First-principles data

LaYSbO4I (#139) by HSE06 -> mixing enthalpy with respect to P4/mmm LaY2O4I and P4/mmm LaSb2O4I -52.49 meV per atom